Simulation summary

| crystal | case | method | remark | thermochemical threshold energy at 0 K [eV] |
|---|---|---|---|---|
| SO2 + O⁺ + 2e⁻ channel in the electron ionization of gas-phase SO3 | - | CCSD(T)//ωB97X-D3(BJ) | not checked against measurements | 16.92 |
| the gas-phase dissociative electron attachment e⁻ + Zn(SMe)2 → Zn(SMe) + SMe⁻ | - | ωB97M-V//ωB97X-D3(BJ) | not checked against measurements | 1.49 |
| gas-phase ion-pair dissociation e⁻ + SiH3Br → SiH3⁺ + Br⁻ + e⁻ | - | ωB97M-V//ωB97X-D3(BJ) | not checked against measurements | 8.65 |
| gas-phase DEA reaction AsH2Cl + e⁻ → AsH2⁻ + Cl | - | PBE0-D3(BJ)//ωB97X-D3(BJ) | not checked against measurements | 1.98 |
| gas-phase PH3⁺ formation via e⁻ + InCl2(PH3) → InCl2 + PH3⁺ + 2e⁻ | - | r2SCAN-D4//ωB97X-D3(BJ) | not checked against measurements | 10.15 |
| the gas-phase ion-pair formation e⁻ + Hf(MeCp)Me(OMe) → Hf(MeCp)Me⁺ + OCH3⁻ + e⁻ | - | B2GP-PLYP-D3(BJ)//ωB97X-D3(BJ) | not checked against measurements | 9.72 |
| the gas-phase dissociative ionization e⁻ + InH2(OSiMe3) → InH2⁺ + OSiMe3 + 2 e⁻ | - | CCSD(T)//ωB97X-D3(BJ) | not checked against measurements | 10.95 |
| gas-phase dissociative electron attachment e⁻ + Si(nPr)(OMe) → Si(nPr) + OCH3⁻ | - | CCSD(T)//ωB97X-D3(BJ) | not checked against measurements | 3.19 |
| the gas-phase dissociative ionization e⁻ + CH2NMe2 → MeN=CH2 + CH3⁺ + 2 e⁻ | parent molecule: dimethylaminomethyl radical | CCSD(T)//ωB97X-D3(BJ) | not checked against measurements | 10.58 |
| SbClBr + Cl⁺ + 2e⁻ channel in the electron ionization of gas-phase SbCl2Br | - | r2SCAN-D4//ωB97X-D3(BJ) | not checked against measurements | 16.37 |
| dissociative electron capture by gaseous InH2(AsH3) to form the InH2⁻ anion and neutral AsH3 | - | ωB97M-V//ωB97X-D3(BJ) | not checked against measurements | -1.13 |
| gas-phase ion-pair formation e⁻ + GeH2(NHMe2) → GeH(NHMe2)⁺ + H⁻ + e⁻ | - | PBE0-D3(BJ)//ωB97X-D3(BJ) | not checked against measurements | 8.44 |
| dissociative electron capture by gaseous SeF5 to give SeF4 + F⁻ | - | CCSD(T)//ωB97X-D3(BJ) | not checked against measurements | -2.14 |
| CI3 + Cl⁺ + 2e⁻ channel in the electron ionization of gas-phase CClI3 | - | CCSD(T)//ωB97X-D3(BJ) | - | 15.65 |
| the gas-phase dissociative ionization e⁻ + P(O)H2 → P(O)H + H⁺ + 2 e⁻ | - | PBE0-D3(BJ)//ωB97X-D3(BJ) | not checked against measurements | 15.85 |
| gas-phase dissociative ionization e⁻ + InMe2(OSiMe3) → InMe(OSiMe3) + CH3⁺ + 2 e⁻ | - | r2SCAN-D4//ωB97X-D3(BJ) | not checked against measurements | 12.49 |
| gas-phase ion-pair dissociation e⁻ + WO2F → WO2⁺ + F⁻ + e⁻ | - | B2GP-PLYP-D3(BJ)//ωB97X-D3(BJ) | not checked against measurements | 11.46 |
| gas-phase ion-pair formation e⁻ + AlMe3(NHMe2) → AlMe2(NHMe2)⁺ + CH3⁻ + e⁻ | - | PBE0-D3(BJ)//ωB97X-D3(BJ) | not checked against measurements | 8.35 |
| the gas-phase dissociative ionization e⁻ + ZrClBr2 → ZrClBr⁺ + Br + 2 e⁻ | - | PBE0-D3(BJ)//ωB97X-D3(BJ) | not checked against measurements | 11.72 |
| gas-phase electron-impact dissociative ionization e + MnH(CO) → MnH⁺ + CO + 2e | - | PBE0-D3(BJ)//ωB97X-D3(BJ) | not checked against measurements | 7.90 |
| gas-phase dissociative ionization e⁻ + Ir(CO)(CNMe) → Ir(CNMe) + CO⁺ + 2 e⁻ | CNMe: methyl isocyanide | CCSD(T)//ωB97X-D3(BJ) | not checked against measurements | 16.21 |
| the gas-phase dissociative electron attachment e⁻ + PMe2(NHtBu) → PMe2⁻ + NHtBu | - | ωB97M-V//ωB97X-D3(BJ) | not checked against measurements | 2.68 |
| dissociative electron capture by gaseous Zr(SiCl3)Cl3 to give Zr(SiCl3)Cl2 + Cl⁻ | - | B2GP-PLYP-D3(BJ)//ωB97X-D3(BJ) | not checked against measurements | 1.10 |
| gas-phase dissociative ionization e⁻ + GaMe(NMe2)2 → Ga(NMe2)2 + CH3⁺ + 2 e⁻ | - | B2GP-PLYP-D3(BJ)//ωB97X-D3(BJ) | not checked against measurements | 13.01 |